[r2SCAN+rVV10] ZrPtS3Te (P3m1), neutral S antisite on the Te site (S_Te), 24-atom cell, from the pure elements: formation energy = -0.43 eV
[SevenNet-0 (machine-learned potential)] Ga2Al2NP3 (P1), neutral vacant P site (Va_P) (site 2 of 3), 32-atom cell, from the pure elements: formation energy = 1.66 eV
[PET-OMat-S (machine-learned potential)] Sc3NiGa3Si2 (P31m), neutral Ga-on-Si antisite, 27-atom cell, from the pure elements: formation energy = 0.12 eV
[PET-OMAD-S (machine-learned potential)] La8Ir3Te4Se (R-3m), neutral vacant La site (Va_La) (next to 3 Ir and 3 Te), 32-atom cell, from the pure elements: formation energy = 3.90 eV
[MACE-MPA-0 (machine-learned potential)] NaBa4CuC2O10 (I-42m), neutral Ba vacancy, 36-atom cell, from the pure elements: formation energy = 6.65 eV
[r2SCAN meta-GGA] BaInVF6 (P3m1), neutral vacant F site (Va_F) (site 1 of 2), 27-atom cell, from the pure elements: formation energy = 5.22 eV
[PET-OMAD-S (machine-learned potential)] Zr2PtPd5 (Pbam), neutral Pt vacancy, 32-atom cell, from the pure elements: formation energy = 2.69 eV
[GGA-PBEsol] Y2Ir3Ga (R-3m), neutral vacant Ga site (Va_Ga), 24-atom cell, from the pure elements: formation energy = 3.08 eV
[HSE06 hybrid DFT] AsNbO4 (Pc), neutral O vacancy (site 1 of 4), 24-atom cell, from the pure elements: formation energy = 4.00 eV
[GGA-PBEsol] HfTa5N6 (P-3m1), neutral vacant N site (Va_N) (site 1 of 3), 48-atom cell, from the pure elements: formation energy = 3.50 eV
[GGA-PBEsol] Mg2AlBiO6 (R3), neutral vacant Bi site (Va_Bi), 40-atom cell, from the pure elements: formation energy = 9.66 eV
[MACE-MPA-0 (machine-learned potential)] Mg2ZnO3 (P-3m1), neutral vacant Zn site (Va_Zn), 24-atom cell, from the pure elements: formation energy = 4.05 eV